Computed values

ωB97M-V with measured sublimation enthalpies predicts that the reaction Ru(CH2CHCH2)2(cod)(g) + 14 (CH3)2NNH2(g) → Ru(s) + 14 CH3NCH2(g) + 14 HCN(g) + 25 H2(g) (cod: 1,5-cyclooctadiene) (remark: this method missed its lab check) has a reaction enthalpy at 298 K of 19.01 eV.

RPBE on rescaled r2SCAN geometries predicts that cleavage fracture on (100) planes in tetragonal In (I4/mmm) (body-centred tetragonal structure, cut between atomic planes 1.61 Å apart) (remark: not checked against measurements; in r2SCAN the structure is unstable, or nearly so, even before it's strained) has a relaxed work of separation (both faces together, in the 1×1 cell) of 0.508 J/m², a rigid work of separation (both faces together, unrelaxed) of 0.528 J/m² and a peak traction (in rigid separation, estimated at r2SCAN's peak opening) of 3.16 GPa.